r2SCAN meta-GGA gives hexagonal Zr<sub>4</sub>BiAs<sub>2</sub>P [P-6m2, no. 187] an interband ε2 (0.5 eV) of 56, an interband ε2 (0.75 eV) of 46, an interband ε2 (1 eV) of 38, an interband ε2 (1.25 eV) of 31, an interband ε2 (1.5 eV) of 26 and an interband ε2 (2 eV) of 18. r2SCAN meta-GGA predicts that Ti2V3Ru [R-3m] has an interband ε2 (3 eV) of 20 and an interband ε2 (5 eV) of 9.9.